Computed values

Al<sub>3</sub>B<sub>5</sub>N<sub>8</sub> (P3m1, trigonal)
functional: DFT (LDA)
remark: doubtful: it includes the strain energy of another functional's geometry
E<sub>f</sub>: -0.8 eV atom⁻¹